Calculated properties

ordered Hf0.5Zr0.5O2 (Cmmm), lead substituting for hafnium | HSE06 hybrid DFT (remark: this charge state isn't settled) | nearest-neighbour Pb–O distance, charge state +2 2.04 Å | off-centre displacement of the Pb atom at charge +2 0.37 Å | nearest-neighbour Pb–O distance, charge state 0 2.12 Å | off-centre displacement of the Pb atom at charge 0 0.00 Å | nearest-neighbour Pb–O distance, charge state -2 2.32 Å | off-centre displacement of the Pb atom at charge -2 0.01 Å
alpha-quartz O2Si, lead substituting for silicon | r2SCAN meta-GGA | nearest-neighbour Pb–O distance, charge state +1 1.96 Å | off-centre displacement of the Pb atom at charge +1 0.69 Å | nearest-neighbour Pb–O distance, charge state 0 2.00 Å | off-centre displacement of the Pb atom at charge 0 0.15 Å | nearest-neighbour Pb–O distance, charge state -1 2.14 Å | off-centre displacement of the Pb atom at charge -1 0.25 Å